Q: What does HSE06 hybrid DFT give for Zn migration by the vacancy mechanism in cubic Y2O3 [Ia-3] (path: the lowest for long-range travel, on Y's site, paired with a vacancy of Y, charge -4) (remark: the pair may not be bound; a rival form or path lies close; not checked against measurements)?
A: The migration volume (positive if pressure raises the barrier) is -6.7 Å³, the slope of the migration barrier with tensile biaxial strain in the (001) plane (minimum over orientations) is -28 meV/%, the slope of the migration barrier with tensile biaxial strain in the (001) plane (maximum over orientations) is 222 meV/%, the slope of the migration barrier with tensile strain under uniaxial stress along [110] (minimum over orientations) is -51 meV/% and the slope of the migration barrier with tensile strain under uniaxial stress along [110] (maximum over orientations) is 125 meV/%.

Task: estimate the DFT (PBEsol) result for gallium hopping between interstitial positions in zinc-blende InP [F-43m] (path: the lowest for long-range travel, charge +3) (remark: the same calculation in r2SCAN missed its lab check).
Answer: migration volume (positive if pressure raises the barrier) 9.4 Å³, slope of the migration barrier with tensile biaxial strain in the (001) plane (minimum over orientations) -55 meV/%, slope of the migration barrier with tensile biaxial strain in the (001) plane (maximum over orientations) 6 meV/%, slope of the migration barrier with tensile strain under uniaxial stress along [110] (minimum over orientations) -27 meV/% and slope of the migration barrier with tensile strain under uniaxial stress along [110] (maximum over orientations) 21 meV/%

Q: What does DD-r2SCAN give for the nitrogen–vacancy pair moving on the oxygen sublattice in theta-Al2O3 (path: the lowest for long-range travel along one line, charge -1) (remark: a rival form or path lies close; not checked against measurements)?
A: The migration volume (positive if pressure raises the barrier) is 1.8 Å³, the slope of the migration barrier with tensile biaxial strain in the (001) plane is -23 meV/% and the slope of the migration barrier with tensile strain under uniaxial stress along [100] is 64 meV/%.